the Ba-Au-Ga compound BaAu2Ga2 in I4/mmm was studied in WC, where its density of states within about 0.2 eV of the Fermi energy equals 0.556 states/eV per atom.

Within HSE, ScCoGe (scandium cobalt germanide) in P-62m is found to have a density of states within about 0.2 eV of the Fermi energy of 0.244 states/eV per atom.